Calculated properties

tetragonal Cd$_2$OTe (space group I$\bar{4}$2d, tetragonal) | r2SCAN meta-GGA | mean Bader charge (Cd) 0.93 e | mean Bader charge (O) -1.19 e | mean Bader charge (Te) -0.66 e